IrCo₂Cu₂Al [No. 44], pressure: 6 GPa by HSE06 => density of electronic states g(E) within roughly 0.2 eV on either side of the Fermi level 0.260 states/eV per atom, spin polarization ratio near the Fermi energy -7.07 %, maximum site-projected spin moment 2.182 μB
W₂Co₂Ni₃ [No. 65] by HSE06 => density of electronic states g(E) within roughly 0.2 eV on either side of the Fermi level 0.357 states/eV per atom, spin polarization ratio near the Fermi energy 7.80 %, maximum site-projected spin moment 2.189 μB
TaPt₇ [No. 225] by MS2 => density of electronic states g(E) within roughly 0.2 eV on either side of the Fermi level 0.924 states/eV per atom
NiRuCu₃ [No. 44] by r2SCAN+rVV10 => density of electronic states g(E) within roughly 0.2 eV on either side of the Fermi level 0.859 states/eV per atom
Nb₃B₄ [No. 71], ε_biax = +0.8% in the (010) plane by PBEsol => density of electronic states g(E) within roughly 0.2 eV on either side of the Fermi level 0.288 states/eV per atom, strain energy per atom 2.293 meV per atom, mean in-plane stress σ_∥ (positive = tensile) 4.608 GPa
CaIrSn₂ [No. 63], sheared by +3% between the [010] and [001] axes by r2SCAN => density of electronic states g(E) within roughly 0.2 eV on either side of the Fermi level 0.349 states/eV per atom, strain energy per atom 2.878 meV per atom, shear stress τ 1.369 GPa
SnGeSi₄C₄ [No. 8], ε_biax = -2.4% in the (010) plane by r2SCAN => density of electronic states g(E) within roughly 0.2 eV on either side of the Fermi level 0.057 states/eV per atom, mean in-plane stress σ_∥ (positive = tensile) -9.549 GPa
V₅MnFe₄ [No. 123], ε_biax = -1.5% in the (001) plane by r2SCAN (remark: doubtful) => density of electronic states g(E) within roughly 0.2 eV on either side of the Fermi level 0.710 states/eV per atom, spin polarization ratio near the Fermi energy 26.89 %, maximum site-projected spin moment 2.400 μB
Mo₄RhPt₂Ni [No. 38] by LDA => density of electronic states g(E) within roughly 0.2 eV on either side of the Fermi level 1.030 states/eV per atom
ScPdGa [P-62m] by BEEF-vdW => density of electronic states g(E) within roughly 0.2 eV on either side of the Fermi level 0.645 states/eV per atom
Hf₄AgIn₃ [No. 139], ε_biax = +1% in the (100) plane by r2SCAN => density of electronic states g(E) within roughly 0.2 eV on either side of the Fermi level 0.692 states/eV per atom, strain energy per atom 1.984 meV per atom, mean in-plane stress σ_∥ (positive = tensile) 1.535 GPa
BaPt₃B [No. 99] by r2SCAN => density of electronic states g(E) within roughly 0.2 eV on either side of the Fermi level 0.428 states/eV per atom, G_Hill 44.26 GPa, isotropic Young's modulus in the Voigt–Reuss–Hill (VRH) scheme 120.1 GPa, elastic stiffness c11 181.1 GPa, elastic stiffness c12 132.6 GPa, elastic stiffness c13 109.3 GPa
Zr2BC [Cmcm], on the lattice of Zr2BN by MS1 => density of electronic states g(E) within roughly 0.2 eV on either side of the Fermi level 0.328 states/eV per atom
Ir5Pd [P-3m1] by WC => density of electronic states g(E) within roughly 0.2 eV on either side of the Fermi level 1.037 states/eV per atom
cubic perovskite CaNbO₃ by r2SCAN+rVV10 => density of electronic states g(E) within roughly 0.2 eV on either side of the Fermi level 0.236 states/eV per atom
La4VP2Se [P2/m] by PBEsol+SOC (remark: not the ground state) => density of electronic states g(E) within roughly 0.2 eV on either side of the Fermi level 0.605 states/eV per atom, maximum site-projected spin moment 2.858 μB, magnitude of the largest atomic orbital magnetic moment 0.040 μB
PdNb₂S₆ [No. 12], ε_biax = +1.2% in the (010) plane by vdW-DF2 => density of electronic states g(E) within roughly 0.2 eV on either side of the Fermi level 0.158 states/eV per atom, strain energy per atom 1.899 meV per atom, mean in-plane stress σ_∥ (positive = tensile) 1.096 GPa
Ag2CuAl4 [R3m] by TASK (remark: doubtful) => density of electronic states g(E) within roughly 0.2 eV on either side of the Fermi level 0.240 states/eV per atom
Zr₄N₃O [No. 65] by LDA => density of electronic states g(E) within roughly 0.2 eV on either side of the Fermi level 0.355 states/eV per atom
Y₄AuZn [No. 123] by WC => density of electronic states g(E) within roughly 0.2 eV on either side of the Fermi level 1.446 states/eV per atom
Fe₃CoAl₄ [No. 123], pressure: 4 GPa by rMS-RPBEl => density of electronic states g(E) within roughly 0.2 eV on either side of the Fermi level 0.795 states/eV per atom, spin polarization ratio near the Fermi energy -67.85 %, maximum site-projected spin moment 0.798 μB
Y₂Ag₅Si₂ [No. 123] by r2SCAN+rVV10 => density of electronic states g(E) within roughly 0.2 eV on either side of the Fermi level 0.470 states/eV per atom
MnRu₂Al₃ [No. 123] by HSE06 => density of electronic states g(E) within roughly 0.2 eV on either side of the Fermi level 0.323 states/eV per atom, spin polarization ratio near the Fermi energy -45.44 %, maximum site-projected spin moment 4.004 μB
Cd₂SnO₃ [No. 164] by r2SCAN => density of electronic states g(E) within roughly 0.2 eV on either side of the Fermi level 0.096 states/eV per atom